formula & space group & case & functional & remark & energy relative to the diamond structure [meV/atom] \\
\hline
hexagonal diamond Si & - & - & LDA & doubtful: it includes the strain energy of another functional's geometry & 9.52 \\
C & Cmcm & - & r²SCAN+D3(BJ)-ATM & doubtful: it includes the strain energy of another functional's geometry & 266.0 \\
hexagonal close-packed Sn & - & - & SevenNet-0 (machine-learned potential) & doubtful: it includes the strain energy of another functional's geometry & 29.46 \\
Ge & I4/mmm & started as Immm & RPBE & doubtful: it includes the strain energy of another functional's geometry & 364.8 \\